DFT results

Q: What does r²SCAN give for Rh₄Al [I4/m]?
A: The mean interband ε2 from 800 to 2500 nm is 89.

Task: estimate the r²SCAN result for Na₂Cu₂Se₃ [C2/m].
Answer: mean interband ε2 from 800 to 2500 nm 6.6

Task: estimate the r²SCAN result for Nb2C [Pnma].
Answer: mean interband ε2 from 800 to 2500 nm 40

Q: What does r²SCAN give for CaMg₃Sn₂ [C2/m]?
A: The mean interband ε2 from 800 to 2500 nm is 20.

Task: estimate the r²SCAN result for Pd₃Ag₂Au₄ [C2/m].
Answer: mean interband ε2 from 800 to 2500 nm 20

Q: What does r²SCAN give for Ca₂Rh₅Ga₂Si [P4/mbm]?
A: The mean interband ε2 from 800 to 2500 nm is 30.

Q: What does r²SCAN give for MgZrGaAl [Pmmm]?
A: The mean interband ε2 from 800 to 2500 nm is 18.

Q: What does r²SCAN give for Hf₃SnC [Cmcm]?
A: The mean interband ε2 from 800 to 2500 nm is 23.

Q: What does r²SCAN give for Sc₈P₃Te₄S [R3̄m]?
A: The mean interband ε2 from 800 to 2500 nm is 8.3.

Task: estimate the r²SCAN result for Nb₄RuIr₃ [Pmmm].
Answer: mean interband ε2 from 800 to 2500 nm 20

Q: What does r²SCAN give for YScMgGa [F4̄3m]?
A: The mean interband ε2 from 800 to 2500 nm is 24.

Task: estimate the r²SCAN result for Ti2AlSn [P4/mmm].
Answer: mean interband ε2 from 800 to 2500 nm 35

Q: What does r²SCAN give for TbRuB₂ [Pnma]?
A: The mean interband ε2 from 800 to 2500 nm is 23.

Task: estimate the r²SCAN result for CeNdN₂ [R3̄m].
Answer: mean interband ε2 from 800 to 2500 nm 10

Q: What does r²SCAN give for Hf4AlSnN2 [P-6m2]?
A: The mean interband ε2 from 800 to 2500 nm is 31.

Q: What does r²SCAN give for SrMgAlSn2 [I-4m2]?
A: The mean interband ε2 from 800 to 2500 nm is 16.